Simulation summary

crystal & case & theory & remark & most negative segregation energy among the sites, from the most stable site in bulk W (negative = attractive) [eV] \\
\hline
B-decorated Σ9 (114)[1$\bar{1}$0] symmetric tilt grain boundary in bcc W & 1.17 solute atoms/nm² & r2SCAN & this method missed its lab check & -4.23 \\